Calculated properties

According to DFT-PBE, Li4AgCl5 in R-3m (remark: without LO-TO splitting) has a highest optical phonon frequency at Γ of 377 cm⁻¹.